{"formula": "Cu(111)", "case": "16.8 Å film", "xc": "PBE", "γ_surf [J/m²]": 1.25, "lab value": "Cu (fcc, Fm-3m): mean surface energy 1.7 J/m²"}
{"formula": "Ge3Si2C(010)", "sg": "Cm", "case": "3.6 Å film", "xc": "r2SCAN", "remark": "doubtful: it includes the strain energy of another functional's geometry", "γ_surf [J/m²]": 0.87}
{"formula": "TiZrN2(010)", "sg": "Pmmn", "case": "8.9 Å film", "xc": "PBEsol", "remark": "doubtful: it includes the strain energy of another functional's geometry", "γ_surf [J/m²]": 1.55}
{"formula": "AlAg(11-20)", "sg": "P-6m2", "case": "5.8 Å film", "xc": "PET-OMat-S (machine-learned potential)", "γ_surf [J/m²]": 0.78}
{"formula": "karrooite (Ti2MgO5)", "sg": "Cmcm", "case": "(001) slab, 15.0 Å film", "xc": "r2SCAN", "γ_surf [J/m²]": 1.41}
{"formula": "Cd2BaSb2(10-11)", "sg": "P-3m1", "case": "11.0 Å film", "xc": "PET-OMat-S (machine-learned potential)", "γ_surf [J/m²]": 0.24}
{"formula": "Mn3Ir", "sg": "P63/mmc", "case": "(0001) surface, 6.0 Å film", "xc": "PBE", "remark": "doubtful: it includes the strain energy of another functional's geometry", "γ_surf [J/m²]": 2.89}
{"formula": "α-WSi2(001)", "case": "11.7 Å film", "xc": "PBEsol", "γ_surf [J/m²]": 2.83}
{"formula": "WMoGe2Si2", "sg": "Amm2", "case": "(010) surface, 4.6 Å film", "xc": "PBE", "γ_surf [J/m²]": 1.80}
{"formula": "chalcopyrite Ga2PAs(110)", "case": "9.8 Å film", "xc": "PET-OMat-S (machine-learned potential)", "γ_surf [J/m²]": 0.63}
{"formula": "AgAu(11-20)", "sg": "R-3m", "case": "8.8 Å film", "xc": "PET-OMAD-S (machine-learned potential)", "γ_surf [J/m²]": 1.23}
{"formula": "AlIn2As3(100)", "sg": "Imm2", "case": "6.3 Å film", "xc": "PBEsol", "γ_surf [J/m²]": 0.67}
{"formula": "Fe2PtNi", "sg": "Pmmm", "case": "(110) surface, 8.5 Å film", "xc": "PET-OMat-S (machine-learned potential)", "γ_surf [J/m²]": 1.87}
{"formula": "Al2CuCo(100)", "sg": "Pmn2_1", "case": "8.2 Å film", "xc": "EAM (force field)", "γ_surf [J/m²]": 1.30}
{"formula": "CdLi(10-10)", "sg": "R-3m", "case": "3.5 Å film", "xc": "PBEsol", "γ_surf [J/m²]": 0.66}
{"formula": "delafossite CuLaO2(11-20)", "case": "3.9 Å film", "xc": "PET-OMat-S (machine-learned potential)", "γ_surf [J/m²]": 0.59}
{"formula": "CrTaN2", "sg": "Cm", "case": "(010) surface, 4.1 Å film", "xc": "PBEsol", "remark": "not the ground state", "γ_surf [J/m²]": 1.68}
{"formula": "CuCoTe4(001)", "sg": "P2_1/c", "case": "6.3 Å film", "xc": "PBE", "remark": "doubtful: it includes the strain energy of another functional's geometry", "γ_surf [J/m²]": 0.24}
{"formula": "PtPdSrAs2(110)", "sg": "P4/nmm", "case": "4.4 Å film", "xc": "PET-OMat-S (machine-learned potential)", "γ_surf [J/m²]": 0.56}
{"formula": "CuAl(100)", "sg": "C2/m", "case": "4.3 Å film", "xc": "PBE", "γ_surf [J/m²]": 0.86}
{"formula": "TaNbN2", "sg": "Imm2", "case": "(100) surface, 8.8 Å film", "xc": "PBEsol", "γ_surf [J/m²]": 3.36}
{"formula": "TiMnGa2", "sg": "Pmmm", "case": "(110) surface, 6.6 Å film", "xc": "LDA", "remark": "doubtful: it includes the strain energy of another functional's geometry", "γ_surf [J/m²]": 1.72}
{"formula": "Al3PAs2", "sg": "I-4m2", "case": "(100) surface, 5.9 Å film", "xc": "PBEsol", "remark": "doubtful: it includes the strain energy of another functional's geometry", "γ_surf [J/m²]": 0.91}
{"formula": "NiFe2Ru(110)", "sg": "P4/mmm", "case": "4.2 Å film", "xc": "r2SCAN", "remark": "doubtful: it includes the strain energy of another functional's geometry", "γ_surf [J/m²]": 2.17}